Simulation summary

Q: What does r2SCAN ΔSCF on r2SCAN+rVV10 geometries give for a surface Zn atom (bonded to 3 O, and to O of the adsorbate; 1.4 Å below the adsorbate-free surface's top heavy atom) beside the adsorbed product of the step O-InEt2* + H2O → O-InEt(OH)* + C2H6 (earlier: InEt3 binds at O-H and loses Et as C2H6) on hydroxylated wurtzite ZnO(0001), with 5.6 bridging OH per nm² (coverage 0.92 per nm²) (remark: its lab check passed, but had no case like this; the slab has an unscreened polarization field; the slab's own field lowers the top's lines by roughly 0.2 eV against the substrate's; the product may have lower forms)?
A: The Zn 2p3/2 relative binding energy (substrate line set to zero) is -0.08 eV and the ΔBE_initial(Zn 2p3/2) vs. substrate peak is -0.23 eV.